DFT results

crystal & symmetry & system & functional & remark & calculated largest E$_{g}$ near the Fermi energy [eV] & total spin magnetic moment of the cell [Bohr magnetons] & largest local magnetic moment (spin contribution) [Bohr magnetons] \\
\hline
Ga1 In2 P3 & Pmm2, no. 25 & germanium substituting for phosphorus (Ge$_{P}$) (site 4 of 4), 1 of 12 replaced & DSH & doubtful & 0.565 & 0.000 & 0.000 \\